Calculated properties

Compound	System	Theory	Remark	Result
wurtzite GaN with Sc on 25% of the cation sites, with the dopants filling adjacent basal planes in turn	stress-free, Ga36Sc12N48 cell, single domain	DFT (LDA)	not checked against measurements	elastic constant C11 315 GPa; elastic constant C12 126 GPa; elastic constant C13 113 GPa; elastic constant C33 324 GPa; elastic constant C44 50 GPa
amorphous In-Ga oxide (In:Ga = 1:2)	O atom (neighbours Ga at 1.94 Å (which has 6 O), Ga at 1.98 Å (5 O), Ga at 2.12 Å (4 O), In at 2.20 Å (6 O); 3.1 Å from the defect) at an O vacancy (charge +1; the missing O was bonded to 2 In and 1 Ga; nearest metals Ga at 1.9 Å, In at 2.7 Å, Ga at 3.0 Å, Ga at 3.2 Å and In at 3.2 Å)	LAK on r2SCAN geometries	a learned potential made the glass; it may ionize in a larger cell; this form is never the stable one in HSE06	net s spin on the atom (in its PAW sphere) 0.007 electrons; net p spin on the atom (in its PAW sphere) 0.056 electrons
amorphous Si3N4 with 4.3 NH2 and 4.3 NH per nm²	reaction RuO4 → RuO4* (in which the surface's Si-N bond parts) at a full inhibitor layer of pivalic acid (bound by tBuCOOH + NH2* → C5H9O2* + NH3; 3.4 per nm²), 1.16 nm² cell	rev-vdW-DF2//r2SCAN+rVV10	not checked against measurements; a structure isn't fully relaxed; from a constrained structure, not a true saddle; its edge-sharing tetrahedra may be unusually reactive; one patch of a glass that a learned potential made; other bonds change too; the slab has a lower form	transition-state energy (relative to the separated reactants) 3.94 eV; shift of the transition-state energy by the inhibitor (inhibited less uninhibited surface, each at its best site) 3.61 eV
bare Ge(001)-2×1 surface	reaction Al (adatom) + Ge (top layer) → Al (top layer) + Ge (adatom) (incorporation of an adatom), periodic surface cell, 2.56 nm²	rev-vdW-DF2//r2SCAN+rVV10	not checked against measurements	incorporation energy (negative if favourable) -0.15 eV
Ge dangling bond with two Ge and one O back bonds near the Ge(001)/Al$_{2}$O$_{3}$ interface	0.3 Å into the Ge from interface 2, the lower (001) face of Ge against Al2O3, total charge +1, reaction: Ge-H + H on an anion → bare Ge + H2	HSE06 + transition-state theory with a kT/h prefactor	one path at one site in one model; not checked against measurements	log10 of the zero-point-corrected forward rate per second (at 125 °C) -3.3; log10 of the zero-point-corrected forward rate per second (at 400 °C) 3.6
zinc-blende BP	Cu substitutional on B, using elemental reference phases for the atomic chemical potentials	r2SCAN with HSE06 band edges + a polaron self-interaction correction	not checked against measurements	formation energy with Fermi level in mid gap 3.42 eV; most stable charge with Fermi level in mid gap -1 e
gaseous B(PH3)	name: (phosphine)boron	ωB97M-V//ωB97X-D3(BJ)	a ground state's spin is unsure	change in the cation's energy on relaxing from the neutral's geometry -0.29 eV; change in the anion's energy on relaxing from the neutral's geometry -0.32 eV
H/Si(110) at a coverage of one H on every top-layer Si atom	etch step (*Si)(*SiH)2SiH + H2O(g) → (*SiH)2SiH(OH) + *SiH (H2O breaking the Si-Si back bond), supercell cross-section 1.25 nm²	r2SCAN+rVV10	not checked against measurements	adsorption energy before reaction (negative if bound) -0.14 eV; reaction energy (from the separated reactants to the product) -0.21 eV